According to DFT-PBEsol, tetragonal Cr1 Pt10 W1 (I4/mmm, no. 139) has an E_mix (ref. CrPt5 and WPt5, both P4/mmm) of -10.71 meV atom⁻¹, a polycrystalline Poisson's ratio ν (Hill average) of 0.344, an isotropic aggregate V_P of 4.521 km/s, a polycrystalline transverse sound velocity of 2.205 km/s and a Debye temperature derived from elastic moduli of 300.7 K.